Computed values

| Crystal | Space group | Method | Remark | Formation energy from the elements [eV/atom] |
|---|---|---|---|---|
| cubic CeSn3S8 | Pm-3m, No. 221 | DFT (LDA) | doubtful: it includes the strain energy of another functional's geometry | -0.47 |